Formula; Case; Theory; Remark; Result
amorphous SiO2 surface at a coverage of 4.1 OH per nm²; "Si atom (in a molecule with no bond to the surface; bonded to F and 3 C) of intact adsorbed SiMe3F, adsorbate coverage of 0.69 per nm²"; r2SCAN+rVV10; "one small patch, and a learned potential made the glass; the surface is metastable, as it has a lower form"; "bond length Si-F 1.65 Å; bond length Si-C 1.85 Å; height above the adsorbate-free surface's top heavy atom -0.3 Å"
Si(100)-(2×1), with one F on each dimer atom; "surface Si atom (bonded to F and 2 Si, and to F of the adsorbate; 1.5 Å below the adsorbate-free surface's top heavy atom) beside reacted hexafluorobutadiene (split into C4F5 (on Si) and F (on Si)), coverage 0.85 per nm²"; r2SCAN+rVV10; other products may be lower; "bond length Si-F 1.60 Å; shortest bond length Si-Si 2.33 Å; longest bond length Si-Si 2.35 Å; bond length Si-F (to the adsorbate) 1.59 Å"